Formula; Space group; Case; Method; Result
La₉YAl₂N₅; #123; -; r²SCAN; enthalpy of formation -1.08 eV atom⁻¹
HfZrO₄ (HZO); #2; interstitial Au atom; r2SCAN, against HSE06's band edges; "donor CTL below the CB minimum 1.74 eV; deepest defect level measured from the nearest band edge 2.10 eV; acceptor level position above Ev 3.63 eV"
VF5; P-4; -; r2SCAN+rVV10; computed bandgap energy 3.36 eV
Co₂ZnGa₄Ge; #35; -; r2SCAN+rVV10; atomic volume 15.0 Å³ per atom
Ba₄TiBi₄; #218; (211) surface plane; r2SCAN+rVV10; specific surface energy 0.74 J m⁻²
chalcopyrite ZnSnP2; I-42d; -; a fit to the RPA's screening (on r2SCAN's bands); screening parameter μ 1.22 Å⁻¹
KGaSe₂; #15; (110) surface plane; r2SCAN+rVV10; specific surface energy 0.42 J m⁻²
Ta₆Au₃N₂; #193; -; r²SCAN; B0 228 GPa